Within r2SCAN+rVV10, the reaction B-O + H2S → B-SH + H-O of one molecule with one B-O bond in borophosphosilicate glass with three B and two P to 14 Si (modelled as Si28B6P4O75) (at one 1.38 Å bond picked as typical, with the attacked B bonded to 3 O, and the leaving O to 1 B and 1 P at an angle of 142° to the bond, in the product) (remark: the glass is a bond-switching model) is found to have a Bader atomic charge Q of the attacked boron centre of 2.24 e, an AIM charge on the departing oxygen atom of -1.44 e, a q_Bader(S of the molecule) of -0.58 e and an AIM charge on the hydrogen atom being transferred of 0.68 e.